{"compound": "rhombohedral Sc2O3 (scandium oxide)", "space_group": "R-3c", "system": "(01-12)-oriented surface", "method": "r2SCAN meta-GGA", "ionisation potential (IP) with the slab's exchange-correlation functional [eV]": 5.97, "electron affinity calculated with the slab's functional [eV]": 1.22}
{"compound": "PbPo(BO3)2", "space_group": "R-3", "system": "(0001) surface", "method": "r2SCAN+rVV10", "ionisation potential (IP) with the slab's exchange-correlation functional [eV]": 4.58, "electron affinity calculated with the slab's functional [eV]": 1.53}
{"compound": "hexagonal gallium phosphide", "system": "(10-10)-oriented surface", "method": "r2SCAN+rVV10", "ionisation potential (IP) with the slab's exchange-correlation functional [eV]": 5.39, "electron affinity calculated with the slab's functional [eV]": 3.66, "expt.": "GaP (F-43m): ionisation energy 6.01 eV; GaP (cubic, F-43m): electron affinity 4 eV"}
{"compound": "tetragonal ordered In0.5Al0.5I2", "space_group": "I-4", "system": "(100)-oriented surface, atoms: as cut", "method": "r2SCAN+rVV10", "ionisation potential (IP) with the slab's exchange-correlation functional [eV]": 6.51, "electron affinity calculated with the slab's functional [eV]": 3.42}
{"compound": "monoclinic Th2COF2", "space_group": "P2/m", "system": "(001)-oriented surface", "method": "r2SCAN+rVV10", "ionisation potential (IP) with the slab's exchange-correlation functional [eV]": 3.24, "electron affinity calculated with the slab's functional [eV]": 1.49}
{"compound": "trigonal PbAs2O6", "space_group": "P-31m", "system": "(0001)-oriented surface", "method": "r2SCAN+rVV10", "ionisation potential (IP) with the slab's exchange-correlation functional [eV]": 5.30, "electron affinity calculated with the slab's functional [eV]": 2.31}